free-standing (101) slab of tetragonal (P42/nmc) HfO2 with 6 cation layers, (hkl) on the 3.6 × 3.6 × 5.2 Å cell, 2 H2O taken up per face, 2 Gd replacing Hf plus 1 O vacancy per 45 Å² in-plane cell, dopants in the mid-film layers / LDA on r2SCAN+rVV10 geometries (remark: not checked against measurements; the doped film is only metastable) / E_sol (from bixbyite Gd2O3, releasing m-HfO2): -0.549 eV per Gd
freestanding (010)-oriented ZrO2 thin film 6 cation layers thick, cut from the ferroelectric orthorhombic Pca2_1 phase, polar axis [001], bare (2×1) slab, 2 Gd on Zr sites and 1 oxygen vacancy per 54 Å², dopants in the 2nd cation layer / r2SCAN on r2SCAN+rVV10 geometries (remark: not checked against measurements; the doped film is only metastable) / E_sol (from bixbyite Gd2O3, releasing m-ZrO2): 0.005 eV per Gd / vacuum-level offset of the doped film minus that of the undoped film (dopant-side face relative to the opposite face): 0.29 eV